First-principles data

1. 1T-hafnium disulphide (P-3m1), conduction-band electrons: r2SCAN with spin–orbit coupling (remark: The undoped crystal's own electrons and holes change the coefficient by 10 μV/K or more up to 10¹⁸ per cm³ at 900 K, and the second set's often at heavier doping and lower temperature too. Those values hang on the gap, and on giving electrons and holes the same relaxation time. r2SCAN usually makes a gap too narrow. HSE06 gives these bands a gap of 1.84 eV) S (300 K, doping 1e+18 cm⁻³) -602 μV K⁻¹, S (300 K, doping 1e+19 cm⁻³) -405 μV K⁻¹, S (300 K, doping 1e+20 cm⁻³) -217 μV K⁻¹, S (300 K, doping 1e+21 cm⁻³) -84 μV K⁻¹
2. K2Te3 (Pnma), at 300 K: r2SCAN+rVV10 ω at 50% κ<sub>ph</sub> accumulation (100 nm grains) 27 cm^-1, ω at 90% κ<sub>ph</sub> accumulation (100 nm grains) 59 cm^-1
3. Ru<sub>2</sub>GdB<sub>2</sub> (Fddd): r2SCAN root-mean-square displacement of Gd along one axis at 298 K 0.088 Å, root-mean-square displacement of Ru along one axis at 298 K 0.071 Å, root-mean-square displacement of B along one axis at 298 K 0.086 Å
4. MnSmSbO (P4/nmm): r2SCAN vibrational free energy at 50 K 36 meV atom⁻¹, vibrational free energy at 100 K 32 meV atom⁻¹, vibrational free energy at 200 K 13 meV atom⁻¹, vibrational free energy at 298 K -16 meV atom⁻¹, vibrational free energy at 600 K -146 meV atom⁻¹, vibrational free energy at 1000 K -378 meV atom⁻¹
5. Cr<sub>2</sub>ZnBaO<sub>8</sub> (R-3), conduction-band electrons: r2SCAN with spin–orbit coupling (remark: The electrons are so heavy that they may hop rather than move in bands, which the calculation assumes) (S²σ/τ)_max at T = 300 K 12 ×10¹⁰ W/(m K² s), (S²σ/τ)_max at T = 600 K 14 ×10¹⁰ W/(m K² s), (S²σ/τ)_max at T = 900 K 12 ×10¹⁰ W/(m K² s)
6. TlCd(NO2)3 (R3): r2SCAN (remark: signs depend on the cell's orientation) SHG coefficient d<sub>33</sub> -8.29 pm/V, SHG coefficient d<sub>31</sub> -2.72 pm/V, SHG coefficient d<sub>11</sub> -1.46 pm/V, SHG coefficient d<sub>22</sub> 0.16 pm/V
7. LiCl·H<sub>2</sub>O (Cmcm), holes: HSE06 with spin–orbit coupling S (600 K, doping 1e+18 cm⁻³) 834 μV K⁻¹, S (600 K, doping 1e+19 cm⁻³) 636 μV K⁻¹, S (600 K, doping 1e+20 cm⁻³) 438 μV K⁻¹, S (600 K, doping 1e+21 cm⁻³) 244 μV K⁻¹
8. NaBaScB<sub>2</sub>O<sub>6</sub> (R-3): r2SCAN average on-site IFC (Na) 38 N/m, average on-site IFC (Ba) 116 N/m, average on-site IFC (Sc) 272 N/m, average on-site IFC (B) 613 N/m, average on-site IFC (O) 304 N/m
9. AgMg2GaTe4 (I-42m), holes: HSE06 with spin–orbit coupling S (300 K, doping 1e+18 cm⁻³) 466 μV K⁻¹, S (300 K, doping 1e+19 cm⁻³) 280 μV K⁻¹, S (300 K, doping 1e+20 cm⁻³) 132 μV K⁻¹, S (300 K, doping 1e+21 cm⁻³) 40 μV K⁻¹
10. gamma-Nb<sub>4</sub>N<sub>3</sub>: r2SCAN λ<sub>ep</sub> 0.88, percentage of the electron-phonon coupling constant λ from the three lowest branches 37 %, superconducting transition temperature 10 K, anisotropic superconducting transition temperature 15 K, McMillan T<sub>c</sub> 11 K, Allen–Dynes T<sub>c</sub> 12 K [measured: Nb4N3 (tetragonal, I4/mmm): superconducting temperature = 7.2 K]
11. K4Be3O5 (C2/c), at 300 K: r2SCAN lattice thermal conductivity along the a axis 0.92 W m-1 K-1, κ<sub>lat</sub> (b axis) 3.2 W m-1 K-1, κ<sub>L</sub>,c 1.0 W m-1 K-1
12. Li3BS3 (Pnma), holes: r2SCAN with spin–orbit coupling S (600 K, doping 1e+18 cm⁻³) 748 μV K⁻¹, S (600 K, doping 1e+19 cm⁻³) 550 μV K⁻¹, S (600 K, doping 1e+20 cm⁻³) 353 μV K⁻¹, S (600 K, doping 1e+21 cm⁻³) 165 μV K⁻¹
13. Sn<sub>3</sub>PbTe<sub>4</sub> (Cmmm), holes: HSE06 with spin–orbit coupling (S²σ/τ)_max at T = 300 K subject to abs(S) ≥ 100 μV/K 2.6 ×10¹⁰ W/(m K² s)
14. tetragonal strontium titanium oxide (I4/mcm), conduction-band electrons: HSE06 with spin–orbit coupling S (900 K, doping 1e+18 cm⁻³) -751 μV K⁻¹, S (900 K, doping 1e+19 cm⁻³) -553 μV K⁻¹, S (900 K, doping 1e+20 cm⁻³) -356 μV K⁻¹, S (900 K, doping 1e+21 cm⁻³) -169 μV K⁻¹
15. La2YInO6 (P21/c), electrons: HSE06 with spin–orbit coupling S (600 K, doping 1e+18 cm⁻³) -487 μV K⁻¹, S (600 K, doping 1e+19 cm⁻³) -292 μV K⁻¹, S (600 K, doping 1e+20 cm⁻³) -122 μV K⁻¹
16. CdC<sub>2</sub>H<sub>3</sub>PO<sub>3</sub>·H<sub>2</sub>O (Pmn2<sub>1</sub>): r2SCAN+rVV10 average Cd vibrational frequency ω<sub>av</sub> 121 cm^-1, average H vibrational frequency ω<sub>av</sub> 1636 cm^-1, average C vibrational frequency ω<sub>av</sub> 744 cm^-1, average P vibrational frequency ω<sub>av</sub> 602 cm^-1, average O vibrational frequency ω<sub>av</sub> 456 cm^-1
17. NaAsS2 (P21/c), at 300 K: r2SCAN ω at 50% κ<sub>ph</sub> accumulation (100 nm grains) 49 cm^-1, ω at 90% κ<sub>ph</sub> accumulation (100 nm grains) 157 cm^-1
18. SrSiTeO<sub>6</sub> (P312): r2SCAN vibrational free energy at 50 K 81 meV atom⁻¹, vibrational free energy at 100 K 80 meV atom⁻¹, vibrational free energy at 200 K 72 meV atom⁻¹, vibrational free energy at 298 K 59 meV atom⁻¹, vibrational free energy at 600 K -15 meV atom⁻¹, vibrational free energy at 1000 K -166 meV atom⁻¹
19. germanium difluoride (Pnma), holes: r2SCAN with spin–orbit coupling S (600 K, doping 1e+18 cm⁻³) 844 μV K⁻¹, S (600 K, doping 1e+19 cm⁻³) 646 μV K⁻¹, S (600 K, doping 1e+20 cm⁻³) 448 μV K⁻¹, S (600 K, doping 1e+21 cm⁻³) 251 μV K⁻¹
20. AlIn<sub>3</sub>As<sub>4</sub> (P-43m), 3d5/2 core orbital of indium: HSE06 E<sub>B</sub> referred to the valence-band maximum (VBM) 441.19 eV
21. C<sub>22</sub>H<sub>22</sub>MnN<sub>8</sub>O<sub>6</sub>S<sub>2</sub> (P-1): HSE06 electronic part of the relative permittivity (ε<sub>el</sub>) 2.63, refractive index 1.62, refractive index anisotropy (Δn) 0.122, reflectivity below the band gap 0.056, electronic polarisability 53.1 Å³ per formula unit
22. silver indium telluride (P-4m2): r2SCAN with spin–orbit coupling (remark: The undoped crystal's own electrons and holes change the coefficient by 10 μV/K or more up to 10¹⁸ per cm³ at 300 K, up to 10¹⁹ at 600 K and up to 10²⁰ at 900 K, and the second set's often at heavier doping and lower temperature too. Those values, of which some even have their sign reversed, hang on the gap, and on giving electrons and holes the same relaxation time. r2SCAN usually makes a gap too narrow. HSE06 gives these bands a gap of 0.45 eV) S (undoped, τ ∝ 1/DOS, 300 K) -176 μV K⁻¹, S (undoped, τ ∝ 1/DOS, 600 K) -95 μV K⁻¹, S (undoped, τ ∝ 1/DOS, 900 K) -71 μV K⁻¹
23. Sr<sub>3</sub>As<sub>4</sub> (Fdd2): r2SCAN+rVV10 and r2SCAN electron Fröhlich parameter α<sub>e</sub> 0.656, E<sub>b</sub> (electron polaron) 13 meV, electron polaron effective mass 0.46 mₑ, Fröhlich coupling constant α for holes 1.09, polaron binding energy for holes 22 meV, polaron mass for holes 1.3 mₑ
24. Cu2HgSnTe4 (I-42m), electrons: HSE06 with spin–orbit coupling S (600 K, doping 1e+18 cm⁻³) -155 μV K⁻¹, S (600 K, doping 1e+19 cm⁻³) -215 μV K⁻¹, S (600 K, doping 1e+20 cm⁻³) -87 μV K⁻¹